When a free-standing (111) slab of monoclinic (P21/c) Hf<sub>0.5</sub>Zr<sub>0.5</sub>O<sub>2</sub> with 3 cation layers (ordering: alternating Hf/Zr planes, surface substitution: O → 2 F, substitutions per face per cell: 4, cell area: 49 Å²) is calculated with LDA on r2SCAN+rVV10 geometries (remark: not checked against measurements), the surface energy σ (mean of both faces, relative to the crystal and free HF and H2O at 0 K) is -0.9 J/m², the energy measured from bulk monoclinic (P21/c) and reservoirs of free HF and H<sub>2</sub>O at 0 K is -436.3 meV per cation, the reaction energy ΔE<sub>r</sub> of the pristine film with HF, releasing H<sub>2</sub>O, per O replaced by 2 F (negative if favourable) is -1.848 eV and the vacuum-level difference ΔE<sub>vac</sub> between the two sides (absolute value) is 0.01 eV.
When a freestanding (010)-oriented HfO<sub>2</sub> thin film 4 cation layers thick, cut from the ferroelectric orthorhombic Pca2_1 phase (polar axis [001], F-substituted surfaces, 2 O per 26 Å² on each face exchanged for 2 F apiece) is calculated with PBEsol on r2SCAN+rVV10 geometries (remark: not checked against measurements; it may have no barrier to the lower form; only metastable), the surface energy σ (mean of both faces, relative to the crystal and free HF and H2O at 0 K) is -0.8 J/m², the energy measured from bulk monoclinic (P21/c) and reservoirs of free HF and H<sub>2</sub>O at 0 K is -271.3 meV per cation, the reaction energy ΔE<sub>r</sub> of the pristine film with HF, releasing H<sub>2</sub>O, per O replaced by 2 F (negative if favourable) is -2.224 eV and the vacuum-level difference ΔE<sub>vac</sub> between the two sides (absolute value) is 2.15 eV.
We ran one-shot HSE06 on r2SCAN+rVV10 orbitals and geometries on a free-standing (001) slab of monoclinic (P21/c) ZrO<sub>2</sub> with 2 cation layers (double-sided H<sub>2</sub>O adsorption, 2 per side per 27 Å² cell) (remark: the same calculation in r2SCAN+rVV10 missed its lab check) and found that its surface energy σ (mean of both faces, relative to the crystal and free H2O at 0 K) is 0.0 J/m² and its binding energy per adsorbed H<sub>2</sub>O relative to the pristine film (negative for favorable binding) is -1.398 eV.